Computed values

With HSE, we obtain for C14 Laves phase TiCr2 (-1.5% equibiaxial strain in (10-10)) a theoretical energy band gap of 0.00 eV.

Calculations on ordered Mg0.25Zn0.75Se [Cc] with r²SCAN+D3(BJ)-ATM yield a theoretical energy band gap of 2.21 eV.

With DFT-LDA, we obtain for TiNb2MoS8 [Imm2] (at 1.5 GPa) a theoretical energy band gap of 0.00 eV.

With BLYP, we obtain for Zr2S3 [C2/m] (-2.25% uniaxial strain along [100], other dimensions held) a theoretical energy band gap of 0.00 eV.

Calculations on PtF4 [I4_1md] with BEEF-vdW yield a theoretical energy band gap of 1.41 eV.

Calculations on GeS [Imma] (at 6 GPa) with vdW-DF-cx yield a theoretical energy band gap of 0.00 eV. When GeS (Pnma) at ambient pressure is measured, the band gap is 1.65 eV.

Calculations on Ba2CuPd3Zn4 [C222] with SG4 yield a theoretical energy band gap of 0.00 eV.

Calculations on PtV2Se6 [C2/m] (FM spin arrangement) with HSE06+D3(BJ) yield a theoretical energy band gap of 0.00 eV.

Calculations on ScCr2AlO6 [R3] with r²SCAN yield a theoretical energy band gap of 2.53 eV.

Calculations on SrPtBr6 [R-3] with PBE0-1/3 yield a theoretical energy band gap of 3.83 eV.

Calculations on CsHg2GaTe4 [I222] (in the unit cell of CsHg2InTe4) with r²SCAN yield a theoretical energy band gap of 1.56 eV.

With HSE, we obtain for In7Te [Fm-3m] (uniaxial strain ε = +0.8% along [111]) a theoretical energy band gap of 0.00 eV.

Calculations on Mg2Cd4Se2S3Te [Cm] (+1.8% shear, axes [100] and [010]) with HSE yield a theoretical energy band gap of 1.82 eV.

With HSE06+D3, we obtain for BiSb3S2Se2Te2 [Pm] (uniaxial strain ε = -3.6% along [100]) a theoretical energy band gap of 0.66 eV.

Calculations on Hf3NbRu3Co [Amm2] with BEEF-vdW yield a theoretical energy band gap of 0.00 eV.

Calculations on Sr2TeCl2 [R-3m] (on the lattice of Sr2TeBr2) with HSE06+D3 yield a theoretical energy band gap of 3.83 eV.

With r²SCAN, we obtain for CaAg4P2 [R-3m] a theoretical energy band gap of 0.00 eV.

With HSE, we obtain for RbRaF6 [P-3] a theoretical energy band gap of 0.00 eV.

Calculations on W2O5 [C2/c] (-2% equibiaxial strain in (001)) with r²SCAN+SOC yield a theoretical energy band gap of 0.00 eV.

Calculations on Cu3Au-type TiPt3 ([001] axis strained by +1%, remaining dimensions unchanged) with GGA-PBEsol yield a theoretical energy band gap of 0.00 eV.

Calculations on In4AlPSb4 [R3m] with r²SCAN yield a theoretical energy band gap of 0.00 eV.

Calculations on InGa2Se4 [Pm] (in the unit cell of InGa2S4) with DFT-LDA yield a theoretical energy band gap of 0.00 eV.

Calculations on Li2SnF6 [P321] (ε_biax = +2% in the (10-10) plane, all other strains zero) with GGA-PBEsol yield a theoretical energy band gap of 5.36 eV.

Calculations on MnFe2SiGe [P2/m] with HSEsol yield a theoretical energy band gap of 0.00 eV.